CdI [P-3m1] by r2SCAN+rVV10 → modulus of rigidity 8 GPa, modulus of elasticity 20 GPa